DFT results

Calculations on YAlSi (I4_1md) with r²SCAN yield a computed band gap E_g of 0.00 eV.